Calculated properties

## splitting of chemisorbed CH₃C(C)CH₂ into adsorbed CH₃C(C)CH and a hydrogen adatom on Al-terminated RuAl(100)
harmonic transition-state theory on RPBE//rev-vdW-DF2 results
log10 of the forward rate constant in s⁻¹ (200 °C): -0.1
log10 of the forward rate constant in s⁻¹ (300 °C): 2.3
log10 of the forward rate constant in s⁻¹ (400 °C): 3.9
log10 of the backward rate constant in s⁻¹ (300 °C, per site at unit coverages): 4.8